Computed values

DFT-PBEsol predicts that interstitial N at the Σ3 (111)[1-10] symmetric tilt grain boundary in CsCl-type IrAl (one solute atom per 0.62 nm²) (remark: not checked against measurements) has a segregation energy from an interstitial site in bulk IrAl (negative if bound) (most stable site) of -2.12 eV.